## Ni at the Σ13 (320) symmetric tilt grain boundary about [001] in fcc Cu, solute swapped for a Cu atom 3.4 Å from the plane of the boundary, one per 0.69 nm² of boundary area
r2SCAN results
remark: this method missed its lab check
impurity segregation energy with respect to the substitutional position in bulk Cu (negative = attractive): 0.00 eV